alpha-Al2O3 (space group R-3c), Hf on Al's site next to interstitial H, charge -2, C1 symmetry, atom: the defect's H, with 1 Al and 1 Hf as neighbours by DFT-r2SCAN → valence angle ∠(Al–H–Hf) 100 °